| Formula | Case | Theory | Remark | In 1s binding energy shift without final-state effects, relative to the In average in the defect-free film [eV] | Initial-state In 1s core-level shift (CLS) from the same atom's binding energy in the pristine structure [eV] |
|---|---|---|---|---|---|
| amorphous In-Ga oxide (In:Ga = 1:1) | In atom (with a share of the trapped electrons; neighbours O at 2.14, 2.23 and 2.24 Å; nearest metal In at 2.93 Å; 2.0 Å from the defect) at an O vacancy with one H 3.7 Å away (charge -1; as H on metal; the missing O was bonded to 1 In and 2 Ga; the metals nearest to the vacant site are In at 1.5 Å, In at 2.0 Å, In at 2.4 Å, In at 3.3 Å and Ga at 3.3 Å) | r2SCAN | not checked against measurements; a learned potential made the glass; it may ionize in a larger cell; metals trap two of the electrons, and in HSE06 such forms are almost never as stable as charge +1; without the cell's charged background, about 0.2 eV higher per unit of positive charge; with the core hole its sign may differ | 0.08 | -0.37 |
| amorphous phase of In-Ga-Zn-O with 2:1:3 cation stoichiometry | In atom (bonded to 6 O; 2.49 Å from the defect) at interstitial H (charge +1; as a hydroxyl; nearest metals Ga at 2.4 Å, In at 2.5 Å, Zn at 2.6 Å, Zn at 2.7 Å and In at 3.2 Å) | r2SCAN | not checked against measurements; a learned potential made the glass; includes a lasting rearrangement of the glass; without the cell's charged background, about 0.2 eV higher per unit of positive charge; with the core hole its sign may differ | 0.13 | 0.00 |